DFT results

| formula | case | method | remark | shortest adsorbate–surface Cl–La distance [Å] | shortest adsorbate–surface Si–O distance [Å] | largest change in Si-Cl bond length on adsorption [Å] | maximum change in Si–Si bond length upon adsorption [Å] |
|---|---|---|---|---|---|---|---|
| Si2Cl6 adsorbed on bare hexagonal La2O3(0001) | molecular adsorbate, areal density 0.83 nm⁻² | r²SCAN+rVV10 | at best metastable, as a reacted form is lower in r2SCAN+rVV10 | 2.95 | 1.66 | 0.183 | 0.040 |